DFT results

Task: estimate the HSE06 ΔSCF on r²SCAN+rVV10 geometries result for a surface Si atom (bonded to 3 N, and to N of the adsorbate; 0.2 Å below the adsorbate-free surface's top heavy atom; Si-N 1.73 to 1.76 Å, Si-adsorbate N 1.85 Å) beside intact adsorbed Ta(NMe2)5 on adsorbate-free β-Si3N4(0001) (adsorbed at an areal density of 0.67/nm²) (remark: its lab check passed, but had no case like this; the surface is metastable, as it has a lower form; at best metastable, as a reacted form is lower).
Answer: core-level Si 2p3/2 binding energy (from the vacuum level of the adsorbate-free surface, calibrated to one measured line) 107.45 eV and core-level Si 2p3/2 binding-energy shift (relative to the substrate's own line) 0.63 eV